HfZrO4 [Pc], Ga on Hf's site next to Y on Zr's site, polar orthorhombic phase, Hf and Zr in alternate (001) planes, charge -1, spin 1/2, about C1 symmetry, nucleus: Zr with 7 O at 2.00 to 2.30 Å, 3.15 Å from the atom with the most spin by PBEsol on HSE06 geometries (remark: this charge is never the stable one) -> quadrupole coupling eQVzz/h of ⁹¹Zr 43.1 MHz, net spin on the atom (in its Voronoi cell) -0.003 electrons